{"formula": "V_O–N complex near the a-HfO₂/a-InGa₃Zn₂O₈ interface", "case": "z = 2.0 Å into amorphous HfO₂, with z = 0 at interface 1", "xc": "HSE06", "remark": "one site in one model; includes a wider rearrangement of the stack; this method missed its lab check", "ε(+4/-1) − E_VBM, a-InGa₃Zn₂O₈ [eV]": 2.79}